Simulation summary

Compound  Symmetry  Case  Theory  Remark  Result
CRu3Zr  Pm-3m  -  r2SCAN meta-GGA  -  cell length a 4.072 angstrom
gaseous SeOCl2⁻  -  doublet, anion of: dichlorooxoselenium  ωB97X-D3(BJ)  -  mode 1 harmonic frequency (6 modes sorted low to high) 89 1/cm; mode 2 harmonic frequency (6 modes sorted low to high) 106 1/cm; mode 3 harmonic frequency (6 modes sorted low to high) 193 1/cm; mode 4 harmonic frequency (6 modes sorted low to high) 243 1/cm; mode 5 harmonic frequency (6 modes sorted low to high) 288 1/cm; mode 6 harmonic frequency (6 modes sorted low to high) 968 1/cm
Cu2O(100) with 5.6 bridging OH per nm² (a model of copper's native oxide)  -  reaction Ru(PhEt)(Et-chd) → C16H21Ru* + H* (by C-H scission; Ru(PhEt)(Et-chd) = (1-ethyl-1,4-cyclohexadiene)(ethylbenzene)ruthenium), 1.43 nm² cell, gas at 10 Pa  transition-state theory on r2SCAN+rVV10  this method missed its lab check on sticking probabilities; a lower path may exist; crowded by its periodic images; with estimated vibrations  log₁₀ of the Arrhenius prefactor for the surface reaction starting from the adsorbed state, in s⁻¹, at 250 °C 12.2; base-10 logarithm of the unimolecular rate constant from the adsorbed state in s⁻¹ at 250 °C -1.2
Ir(111) with a quarter monolayer of O adsorbed at fcc hollows in a (2×2) pattern  -  intact adsorbed RuO4, 0.98 nm⁻² coverage  r2SCAN on r2SCAN+rVV10 geometries  a bond of the surface opens  work function (WF) of the surface with the adsorbed species 6.11 eV
bixbyite In2O3  Ia-3  Ge on In's site next to N on O's site, charge +3, spin 1/2, on the In site with 6 O at a mean 2.19 Å, about C1 symmetry, nucleus: In with 5 O at 2.09 to 2.17 Å, 3.03 Å from the atom with the most spin  HSE06 hybrid DFT  the isotropic part lacks core polarization  A(¹¹⁵In) principal value (smallest in magnitude) -14.3 MHz; principal ¹¹⁵In hyperfine coupling constant of intermediate magnitude -19.4 MHz; A(¹¹⁵In) principal value (largest in magnitude) -20.1 MHz
low quartz (O2Si)  -  Al_{Si}–As_{Si}, charge -1, spin 1/2, about C1 symmetry, nucleus: O with 1 Si at 1.61 Å and 1 As at 1.75 Å, 1.75 Å from the atom with the most spin  PBEsol on HSE06 geometries  this charge is never the stable one  isotropic hyperfine parameter a for ¹⁷O -34.2 MHz; A_dip(¹⁷O) (A∥ = A_iso + 2A_dip) -7.85 MHz; ¹⁷O quadrupole coupling constant -7.15 MHz; integrated spin magnetization in the atom's Voronoi volume 0.047 electrons
Rh  Fm-3m  migration of the I interstitial, I displaces a lattice Rh atom and takes its site en route, I2 pressure of 1 bar, dilute-solution approximation, compound formation neglected  r2SCAN+rVV10 + harmonic transition-state theory on rescaled r2SCAN geometries and vibrations  not checked against measurements; the small cell strains the interstitial, raising its energy; the small cell strains the saddle, raising its energy; one saddle of the network is mostly a move of host atoms, with an assumed prefactor; the barrier differs much at the rougher settings that chose the path  common logarithm of the permeability coefficient in atoms per metre per second at 100 °C -108.1; common logarithm of the permeability coefficient in atoms per metre per second at 400 °C -51.9; common logarithm of the permeability coefficient in atoms per metre per second at 800 °C -25.8
an O vacancy with added Cl near the interface of amorphous SiO2 on amorphous InGaZnO4  -  2.2 Å into the amorphous InGaZnO4 from interface 1  HSE06 hybrid DFT  one site in one model  total spin moment in charge state +1 0.00 μ_B; d(Cl–Zn), shortest bond of the Cl atom, q = +1 2.426 angstrom; intrinsic atomic orbital charge, Cl atom, q = +1 -0.30 e
amorphous oxide with a metal composition of In:Ga:Zn = 1:1:2  -  In atom (bonded to 4 O and 1 H; to 4 O without the defect; 1.90 Å from the defect) at interstitial H (charge -1; as H on metal; nearest metals Zn at 1.7 Å, In at 1.9 Å, Ga at 2.9 Å, Zn at 3.4 Å and Zn at 3.5 Å)  r2SCAN meta-GGA  not checked against measurements; a learned potential made the glass; usually not the lowest form at this charge; without the cell's charged background, about 0.2 eV higher per unit of positive charge; with the core hole its sign may differ  ΔEB(In 1s, initial state) with respect to the pristine-film In average 0.39 eV; In 1s BE shift (initial state only, same atom, defective minus pristine) -0.08 eV
*CH3C(O)CHC(O)CHO + *O → *CH3C(O)CHC(O)CO + *OH on Cu(111)  -  -  RPBE//rev-vdW-DF2  not checked against measurements  ΔEr (each adsorbed species calculated separately) -0.42 eV
gaseous V(iPr)Cl3⁻  -  triplet, anion of: trichloro(isopropyl)vanadium  ωB97X-D3(BJ)  -  centre-to-ligand V–C distance 2.042 angstrom; centre-to-ligand V–Cl distance 2.268 angstrom; θ(C–V–Cl) 106 deg; smallest ∠(Cl–V–Cl) 112 deg; widest Cl–V–Cl angle 113 deg
amorphous InGaZnO4 generated with a cooling rate of 270 K/ps  -  O atom (bonded to 1 In and 2 Ga; 3.79 Å from the defect) at interstitial H (charge +1; as a hydroxyl; nearest metals Zn at 2.2 Å, Ga at 2.4 Å, Zn at 2.6 Å, Zn at 2.7 Å and In at 2.7 Å)  HSE06 on r2SCAN geometries  such values missed their lab check; a learned potential made the glass  C_Q(¹⁷O) 4.15 MHz
the Σ3 (55-1)/(117)[1-10] asymmetric tilt grain boundary in rock-salt TiC  -  -  RPBE  not checked against measurements  specific grain boundary energy 1.736 J/m^2
bare molybdenum(110)  -  Mo(CO)6 adsorbed on a full inhibitor layer of butanal (bound by butanal → C4H7O* + ½ H2; 5.9 per nm²), less one molecule per cell,, surface cell area 1.54 nm²  transition-state theory on r2SCAN+rVV10  not checked against measurements; with estimated vibrations  common logarithm of k_des in s⁻¹ for the molecularly adsorbed species leaving intact at 150 °C 12.5
amorphous In-Ga-Zn oxide (In:Ga:Zn = 3:1:2)  -  O atom (bonded to 4 In at 2.07 to 2.42 Å), defect-free, quenched sample 4  HSE06 on r2SCAN geometries  such values missed their lab check; a learned potential made the glass  C_Q(¹⁷O) -3.43 MHz
Ba2Ge4Ir4Mg  Cmcm  r2SCAN cell and atomic positions, with c > a > b  r2SCAN + Boltzmann transport with a constant mean free path  this method missed its lab check; a component's sign depends on the scattering that is assumed; so anisotropic that a polycrystal's value can lie far from the mean  ordinary RH at 295 K (H ∥ a, low-field limit, negative if electron-like) 8.68 ×10⁻¹⁰ m³/C; ordinary Hall effect (OHE) coefficient in a weak b-axis magnetic field at 295 K (negative for electrons) 7.83 ×10⁻¹⁰ m³/C; weak-field ordinary Hall constant at 295 K for a c-axis field (positive if hole-like) 11.7 ×10⁻¹⁰ m³/C; 295 K ordinary Hall coeff. (low field, avg. over directions, − for electrons, + for holes) 9.40 ×10⁻¹⁰ m³/C